{"formula": "clean Cu(111) surface", "case": "reaction SiH3(NSi2H6) → SiH2(NSi2H6)* + H* at a full inhibitor layer of butanethiol (bound by BuSH → C4H9S* + ½ H2; 6.1 per nm²), less one molecule per cell,, 1.48 nm² supercell", "xc": "r²SCAN+rVV10", "remark": "not checked against measurements; from a constrained structure, not a true saddle; the top may be a constrained point on the way into the layer", "transition-state energy (relative to the separated reactants) [eV]": -0.05, "activation barrier (from the adsorbed state) [eV]": 0.43, "shift of the transition-state energy by the inhibitor (inhibited less uninhibited surface, each at its best site) [eV]": 1.24}
{"formula": "clean TiN(100)", "case": "reaction [C6H6N]* + Si2Cl6 → Cl* + [C6H6N]Si(SiCl3)Cl2 at a full inhibitor layer of aniline (bound by aniline → C6H6N* + ½ H2; 4.5 per nm²), 1.78 nm² supercell", "xc": "rev-vdW-DF2//r²SCAN+rVV10", "remark": "not checked against measurements; a higher saddle may lie on the way", "transition-state energy (relative to the separated reactants) [eV]": 2.36}
{"formula": "clean Rh(111) surface", "case": "reaction Hf(NMe2)4 → C8H23HfN4* + H* (by C-H scission; Hf(NMe2)4 = tetrakis(dimethylamido)hafnium) at a full inhibitor layer of (dimethylamino)trimethylsilane (bound by SiMe3(NMe2) → SiC5H14N* + ½ H2; 2.0 per nm²), 0.99 nm² supercell", "xc": "rev-vdW-DF2//r²SCAN+rVV10", "remark": "not checked against measurements; its electronic state is in doubt; r2SCAN+rVV10's magnetism here may be an artefact", "transition-state energy (relative to the separated reactants) [eV]": 0.05, "activation barrier (from the adsorbed state) [eV]": 0.91, "shift of the transition-state energy by the inhibitor (inhibited less uninhibited surface, each at its best site) [eV]": 2.90, "reaction energy (from the separated reactants to the adsorbed products) [eV]": -0.37}
{"formula": "a-HfO2 with an OH site density of 6.7 sites/nm²", "case": "reaction Hf(NMe2)4 → HfC8H24N4(H)* (in which the surface's O-H bond parts, with what it took from the surface in brackets; Hf(NMe2)4 = tetrakis(dimethylamido)hafnium) at a full inhibitor layer of phenylphosphonic acid (bound by PhPO3H2 + OH* → PC6H5O3* + H* + H2O; 3.3 per nm²), less one molecule per cell,, 1.19 nm² supercell", "xc": "ωB97M-V//r²SCAN+rVV10", "remark": "not checked against measurements; one patch of a glass that a learned potential made; the top may be a constrained point on the way into the layer", "transition-state energy (relative to the separated reactants) [eV]": -0.97}